Calculated properties

- Ir₄FeRu₄(1 0 1) surface [I4/mmm], 6.8 Å thin film: PBEsol+DMFT highest long-lived on-site d-electron moment in the paramagnetic (PM) phase 1.902 Bohr magnetons, instantaneous d-shell moment (maximum over sites) 2.461 Bohr magnetons, effective mass enhancement 1.904
- SnZnY₂(0 1 0) surface [P2₁/m], 4.2 Å thin film: r2SCAN+D3(BJ)-ATM theoretical band-gap energy 0.00 eV
- VMnCsCl₆ [P312], neutral interstitial oxygen atom, 27-site supercell, all Δμ = 0 relative to the elemental phases: r2SCAN+rVV10 (remark: doubtful: the cell isn't fully relaxed) defect formation energy 2.05 eV
- Sn2GeSeTe2 [P3m1]: r²SCAN theoretical widest DOS gap near the Fermi level E_F 0.458 eV, theoretical energy of the lowest unoccupied state relative to the highest occupied state 0.458 eV
- TiZrLaBaN₅ [I4/mmm]: WC (remark: doubtful: it includes the strain energy of another functional's geometry) energy of mixing ΔE_mix (reference states: BaLaTi₂N₅ and BaLaZr₂N₅, both in space group P4/mmm) 3.537 meV per atom
- V₂Ti₂CN₃(112̄0) surface [R3̄m], 7.4 Å thin film: PBEsol density of states within about 0.2 eV of the Fermi energy 0.562 states/eV per atom
- LaY4P5 [Immm], (100) surface, 8.0 Å film: EV93 ionization potential 3.35 eV
- Nb2V2S5Te3 [Pm]: r2SCAN+D3(BJ) density of states within about 0.4 eV of the Fermi energy 0.330 states/eV per atom, near-E_F spin polarization -36.06 %, maximum site-projected spin moment 1.439 Bohr magnetons
- CaFeCoC2 [I-4m2], (100) surface, 6.8 Å film: LDA (remark: doubtful: it includes the strain energy of another functional's geometry) specific surface energy 2.55 J/m²
- SnZnCoRh(1 1 0) surface [F4̄3m], 6.4 Å thin film: HISS (remark: doubtful) WF 4.56 eV
- SnAu₂Sb(112̄0) surface [R3̄m], 6.1 Å thin film: r²SCAN mean NN distance 2.784 Å, vertical distance between the film's topmost and bottommost nuclei 4.124 Å, minimum interatomic distance 2.754 Å
- Ga₂Pd₄ZrSc [P6̄m2], neutral antisite scandium on the zirconium sublattice, 32-site supercell, all Δμ = 0 relative to the elemental phases: r2SCAN+SOC (remark: doubtful: it includes the strain energy of another functional's geometry) defect formation energy -0.35 eV